First-principles data

a-SiO2 with a free-OH surface coverage of 1.4 groups/nm², etch step (*O)3Si(OH) + H2O(g) + H2O(g) → (*O)2Si(OH)2 + *OH + H2O(g) (H2O breaking the Si-O back bond, with a second H2O as the proton's relay), Si site with initial Si-O bond lengths of 1.62, 1.63, 1.65 and 1.66 Å, cleavage of the 1.66 Å bond, 1.45 nm² surface cell | HSE06-D3(BJ)//r2SCAN+rVV10 (remark: r2SCAN+rVV10 missed its lab check on barriers; one patch of a glass that a learned potential made; one site of one small amorphous model; the barrier may be largely the molecule's release from another site; the surface is metastable, as it has a lower form) | activation barrier (from the adsorbed state) 0.48 eV | transition-state energy (relative to the separated reactants) -0.84 eV | reverse barrier (from the adsorbed products) 1.35 eV | overall barrier (largest rise from any state to a later one, desorption included) 0.48 eV